{"compound": "MgZnO2", "space_group": "R-3m", "system": "In substituting for Zn (InZn), 1 in 7", "method": "DFT-PBE", "lattice parameter a [Å]": 3.080, "cell parameter along the c axis [Å]": 15.06, "average bond length at the dopant site (6 nearest neighbors) [Å]": 2.236, "change in average atomic volume [%]": 4.337}
{"compound": "ZrO2", "space_group": "P42/nmc", "method": "hybrid DFT (HSE06)", "computed band-gap energy [eV]": 5.72, "lab value": "band gap = 5.8 eV (tetragonal)"}
{"compound": "Mn3Co2Ni7", "space_group": "P2/m", "system": "neutral Ni monovacancy (VNi) (site 2 of 5), 24-atom cell", "method": "DFT-PBEsol", "density of states within about 0.4 eV of the Fermi energy [states/eV per atom]": 1.377, "spin polarization around the Fermi energy [%]": 15.30, "cell spin magnetic moment [μB]": 26.58, "max. atomic spin moment ms [μB]": 2.807}
{"compound": "PdAg2(001) slab", "space_group": "Immm", "system": "17.3 Å film", "method": "DFT-PBEsol", "remark": "doubtful: it includes the strain energy of another functional's geometry", "surface energy γ [J/m2]": 1.32}